Q: What does r²SCAN+rVV10 give for a T-phase (P42/nmc) ZrO2 (112) film with 8 layers of metal ions and vacuum on both sides (indexed on a 3.6 × 3.6 × 5.2 Å cell, with 1 HF taken up on each face per 37 Å² cell) (remark: the same calculation in HSE06 missed its lab check; it may have no barrier to the lower form; sensitive to the arrangement of H; only metastable; the k-mesh can miss a band edge)?
A: The ionisation energy (from the bulk band edge, mean of both faces) is 8.65 eV.

Task: estimate the r²SCAN+rVV10 result for a free-standing (-101) film of 12 cation layers cut from monoclinic (P21/c) Hf0.5Zr0.5O2 (Hf and Zr in alternate planes, bare) (remark: not checked against measurements; the k-mesh can miss a band edge).
Answer: ionisation energy (mean of both faces) 6.89 eV, electron affinity (mean of both faces) 2.55 eV and calculated band gap (counting any surface states) 4.34 eV

Q: What does r²SCAN+rVV10 give for a free-standing (-101) slab of monoclinic (P21/c) HfO2 with 8 cation layers (with 3 HF taken up on each face per 35 Å² cell) (remark: the same calculation in HSE06 missed its lab check; sensitive to the arrangement of H; the k-mesh can miss a band edge)?
A: The ionisation energy (from the bulk band edge, mean of both faces) is 8.02 eV.